Computed values

Crystal, Symmetry, Method, Remark, net magnetic moment μ [Bohr magnetons per atom]
ordered Hg0.5Cd0.5I2, C2/m, HSE06+D3, -, 0.00
Ba3ZrSb2O9, P3m1, DFT (r2SCAN), -, 0.00
Cs2MgCl4, Pnma, r2SCAN+rVV10, -, 0.00
RhZnAl, I4mm, DFT (r2SCAN), -, 0.10
SrZn3Te4, I-42m, hybrid DFT (HSE06), -, 0.00
In7N5, P3m1, r2SCAN+rVV10, -, 0.00
ScGa3Al2, P4/mmm, DFT (r2SCAN), -, 0.00
CaYSi4, I-4m2, DFT (r2SCAN), -, 0.00
LiLuTl2, P4/mmm, DFT (r2SCAN), the magnetic order is undecided, 0.06
Ta2ReSbS6, C2/m, optB86b-vdW, -, 0.00
Li5Hg2Bi5, P4mm, r2SCAN+rVV10, -, 0.00
ScGaS2, R-3m, DFT (r2SCAN), -, 0.00